First-principles data

1. tetragonal Cu2 Fe1 Rh1 (#123): v2-sregTM density of states within about 0.2 eV of the Fermi level 0.729 states/eV per atom, mean Fermi velocity 3.340 10⁵ m/s, spin polarisation near the Fermi level -37.99 %, largest spin moment on one atom 3.027 μB